Calculated properties

Within DFT-r2SCAN, tetragonal ZrGeO4 (space group I41/amd) is found to have a formation energy from the elements of -2.78 eV per atom.
orthorhombic Li4Pb7 (space group Immm) was studied in r2SCAN+rVV10, where its formation energy from the elements equals -0.19 eV per atom.
Within r2SCAN+rVV10, PdBr2 (space group C2/c) is found to have a formation energy from the elements of -0.38 eV per atom. In experiments on PdBr2 (P21/c), the formation enthalpy is -104.2 kJ/mol, or -0.36 eV/atom (298 K).
Within DFT-r2SCAN, orthorhombic CaRh2O4 (space group Pmmn) is found to have a formation energy from the elements of -1.58 eV per atom.
Within DFT-r2SCAN, half-Heusler HfCoSb is found to have a formation energy from the elements of -0.69 eV per atom.
Within DFT-PBEsol, rhombohedral BaAl2O(BO3)2 (space group R32) is found to have a formation energy from the elements of -2.87 eV per atom.
Within DFT-r2SCAN, Na2CdF4 (space group I-42d) is found to have a formation energy from the elements of -2.73 eV per atom.
monoclinic LiICl4 (space group C2/c) was studied in r2SCAN+D4, where its formation energy from the elements equals -0.92 eV per atom.
wülfingite (Zn(OH)2) was studied in r2SCAN+D4, where its formation energy from the elements equals -1.30 eV per atom. Experimentally, it has a formation enthalpy of -641.9 kJ/mol (single crystal, 298 K).
Within r2SCAN+rVV10, Tl2SrCl4 (space group P4/mmm) is found to have a formation energy from the elements of -1.88 eV per atom.
Within DFT-r2SCAN, Na2Pd3Ge5 (space group Ibam) is found to have a formation energy from the elements of -0.30 eV per atom.
WP (space group P-6m2) was studied in DFT-r2SCAN, where its formation energy from the elements equals -0.43 eV per atom.
Within DFT-r2SCAN, tetragonal TiCo2Rh (space group P4/mmm) (no spin) is found to have a formation energy from the elements of -0.25 eV per atom.
Within r2SCAN+rVV10, NaI3Br3 (space group P1) is found to have a formation energy from the elements of -0.54 eV per atom.
cubic GeCl4 (space group I-43m) was studied in r2SCAN+rVV10, where its formation energy from the elements equals -1.12 eV per atom.
Within DFT-r2SCAN, cubic LiNiZnSb (space group F-43m) is found to have a formation energy from the elements of -0.23 eV per atom.
rhombohedral AlSCl7 (space group R3m) was studied in r2SCAN+D4, where its formation energy from the elements equals -1.01 eV per atom.
Within DFT-r2SCAN, Pb(SCN)2 (space group Pm) is found to have a formation energy from the elements of 0.09 eV per atom. Measurements on Pb(SCN)2 (C2/c) find a formation enthalpy of 27.5 kcal/mol (298 K).
tetragonal Li2HgCl4 (space group I-42m) was studied in r2SCAN+rVV10, where its formation energy from the elements equals -1.52 eV per atom.
Within r2SCAN+rVV10, ZrNiAl (space group P-62m) is found to have a formation energy from the elements of -0.67 eV per atom.
Within DFT-r2SCAN, orthorhombic SrNiIn4 (space group Cmcm) is found to have a formation energy from the elements of -0.40 eV per atom.
SbAsO3 (space group R3m) was studied in DFT-HSE06, where its formation energy from the elements equals -1.16 eV per atom.
rhombohedral KBi2VO6 (space group R3) was studied in DFT-r2SCAN, where its formation energy from the elements equals -1.80 eV per atom.
cubic BaZnPb3 (space group Pm-3m) was studied in DFT-r2SCAN, where its formation energy from the elements equals -0.17 eV per atom.
monoclinic KNa2Li2Bi4 (space group Cm) was studied in r2SCAN+rVV10, where its formation energy from the elements equals -0.40 eV per atom.
rhombohedral YSc2ZrN4 (space group R3m) was studied in DFT-r2SCAN, where its formation energy from the elements equals -2.06 eV per atom.
monoclinic MoSiP (space group C2/m) was studied in DFT-r2SCAN, where its formation energy from the elements equals -0.36 eV per atom.
Within DFT-PBEsol, tetragonal Li2PdP2 (space group I41/amd) is found to have a formation energy from the elements of -0.54 eV per atom.
monoclinic Sr2ThMn2As4 (space group C2/m) was studied in DFT-r2SCAN, where its formation energy from the elements equals -1.18 eV per atom.
monoclinic HgAlS2 (space group C2/m) was studied in r2SCAN+rVV10, where its formation energy from the elements equals -0.83 eV per atom.
hexagonal Li2Au (space group P6/mmm) was studied in DFT-r2SCAN, where its formation energy from the elements equals -0.45 eV per atom.
NaAlTe2 (space group I-42d) was studied in r2SCAN+rVV10, where its formation energy from the elements equals -0.80 eV per atom.